Formula	Symmetry	System	Method	Result
AsGa2P	Cmm2	-3% [100] uniaxial strain, lateral dimensions fixed	PBEsol	electron effective mass 0.17 m0
tin lead silicide SnPb5Si2	P3m1	P = 6 GPa	PBE	volume 31.7 A^3/atom
MoSi2-type CuHf2	-	-	PBE	mean density of states in a window of roughly ±0.2 eV centred on E_F 0.505 states/eV per atom; mean carrier speed at the Fermi energy 3.774 10⁵ m/s
BiTaS2Se2	-	sheet	LDA	mean density of states in a window of roughly ±0.2 eV centred on E_F 0.239 states/eV per atom